Simulation summary

* lutetium molybdenum oxide (Lu2Mo3O12) (P-421m): r2SCAN meta-GGA bulk modulus K 71 GPa
* iron gallium sulfide (Fe2Ga2S5) (P63/mmc): r2SCAN+rVV10 energy barrier for interlayer sliding 1.38 meV/Å^2, energy barrier for interlayer sliding at the more resistant gap if two exist 1.38 meV/Å^2
* A15 Mo3Ge(321) (Pm-3n): r2SCAN meta-GGA surface formation energy 2.66 J/m2
* calcium cobalt silicide (CaCoSi) (P4/nmm): r2SCAN meta-GGA shear modulus of elasticity 46 GPa, Young modulus 111 GPa
* Zr6CN (P-31c): r2SCAN meta-GGA shear modulus of elasticity 59 GPa, Young modulus 153 GPa
* aluminum tin tantalum oxide (AlSnTaO6) (P42nm), neutral vacancy on the O sublattice (V_{O}): r2SCAN meta-GGA total magnetic moment difference (cell with one vacancy minus perfect cell) 0.00 μB
* Sr2CoMnSi2O10 (P21/c): r2SCAN meta-GGA max. atomic moment 2.36 μB, Js 0.00 T, energy gain of the FM state over the most stable alternative spin configuration -66 meV per magnetic atom
* thorium osmium phosphide (ThOs2P2) (Pnma): r2SCAN+rVV10, harmonic lowest Γ-point optical phonon frequency (r2SCAN, negative if imaginary) 77 cm⁻¹, r2SCAN maximum zone-center phonon frequency without the nonanalytic correction 483 cm⁻¹, r2SCAN frequency of the softest cell-doubling mode (imaginary shown as negative) 46 cm⁻¹, wavenumber of the largest imaginary mode at the r²SCAN level (written as negative, 0 if absent) 0 cm⁻¹, highest frequency in the r²SCAN phonon dispersion 492 cm⁻¹, phonon DOS centroid (r2SCAN) 221 cm⁻¹
* Ge3B7As3N7 (P-3): r2SCAN meta-GGA D_calc 3.53 g/cm^3, ΔE vs. competing phases 8 meV per atom, cohesive energy (E_coh) 5.83 eV per atom
* LiNbO3-type FeScO3: GGA-PBEsol formation energy from the elements -2.42 eV per atom
* potassium copper silicide (KCu5Si3) (Cmcm): r2SCAN meta-GGA volume 15.6 A^3/atom
* Ni8CrGe7Te8O48 (P312): r2SCAN+U formation energy from the elements -1.44 eV per atom
* Mg2VO3 (Immm): r2SCAN meta-GGA formation energy from the elements -2.71 eV per atom
* K2MgTe2 (Ibam): r2SCAN meta-GGA D_calc 3.14 g/cm^3, ΔE vs. competing phases -24 meV per atom, cohesive energy (E_coh) 2.84 eV per atom
* barium indium tungsten oxide (Ba3In2WO9) (P-3m1): r2SCAN meta-GGA shear modulus of elasticity 76 GPa, Young modulus 194 GPa
* Ga(OH)2F(11-1) (P-1), against: InP: r2SCAN+rVV10 (remark: about 0.5 eV less on a face of like energy) semilocal IP 9.30 eV, electron affinity (semilocal DFT) 4.61 eV
* MgPt2Zn (I4/mmm), (110) surface: r2SCAN meta-GGA surface formation energy 1.72 J/m2
* zinc platinum ruthenium oxide (Zn2PtRu3O12) (Cmmm): r2SCAN meta-GGA bulk modulus K 203 GPa
* 2H-CrS2 (P63/mmc): r2SCAN+rVV10 total magnetic moment per atom 0.00 μ_B/atom
* rubidium lead titanium oxide (Rb16PbTi15O40) (Cm): r2SCAN+U formation energy from the elements -2.78 eV per atom
* NaBaAgSiO4(100) (I-4), slab: large: the study of adsorption in HSE06 (starting from r2SCAN's structures) HSE06 adsorption energy of CO -0.62 eV
* niobium oxide (Nb36O37) (Cmmm): r2SCAN meta-GGA D_calc 7.22 g/cm^3, ΔE vs. competing phases 27 meV per atom, cohesive energy (E_coh) 6.83 eV per atom, DOS at the Fermi level 0.37 per eV per atom
* cesium tin sulfide (Cs2SnS3) (C2/m): r2SCAN+rVV10 D_calc 3.73 g/cm^3, ΔE vs. competing phases -28 meV per atom, cohesive energy (E_coh) 3.54 eV per atom
* aluminum hafnium oxide (Al2HfO5) (Cmcm): HSE06 hybrid DFT calculated minimum direct energy gap 6.84 eV, D_calc 5.87 g/cm^3, ΔE vs. competing phases 85 meV per atom
* K3AgSe (Pnma): r2SCAN+rVV10 formation energy from the elements -0.59 eV per atom
* SrRuIn4 intermetallic (Pmma), (001) surface plane: r2SCAN meta-GGA surface formation energy 0.74 J/m2
* Fe2Al3 (I4/mmm): r2SCAN meta-GGA spin polarization P of the electric current (P < 0 for minority spin) 0.00 %, min. plasma freq. over all directions 1.66 eV, ωp (maximum over directions) 3.44 eV, ρ0λ 16.7 10⁻¹⁶ Ω m², ρλ along the best axis 12.7 10⁻¹⁶ Ω m², (ρλ)_max (worst axis) 43.9 10⁻¹⁶ Ω m²
* yttrium zirconium nitride (Y20Zr9N32) (R32): HSE06 hybrid DFT formation energy from the elements -1.75 eV per atom
* WIr2 intermetallic (Pnma): r2SCAN meta-GGA volume 14.6 A^3/atom
* scandium hafnium titanium nitride (ScHf8TiN12) (C2/m), (011) surface plane: DFT-LDA surface formation energy 2.00 J/m2
* YZrRe4 intermetallic (P63mc), (21-30) surface plane: r2SCAN meta-GGA vacuum work function 3.78 eV
* NbGaGe (Fdd2): r2SCAN+rVV10 volume 16.1 A^3/atom